CdBAsO5 (space group P3121) by MACE-MPA-0 (machine-learned potential) => elastic stiffness coefficient c11 145.5 GPa, elastic stiffness coefficient c12 95.44 GPa, elastic stiffness coefficient c13 59.10 GPa, elastic stiffness coefficient c33 192.6 GPa, elastic stiffness coefficient c44 -23.34 GPa
NSc (space group P42/mnm) by PBEsol (remark: doubtful: the cell is unstable against strain in DFT) => elastic stiffness coefficient c11 96.89 GPa, elastic stiffness coefficient c12 128.2 GPa, elastic stiffness coefficient c13 148.6 GPa, elastic stiffness coefficient c33 246.5 GPa, elastic stiffness coefficient c44 64.23 GPa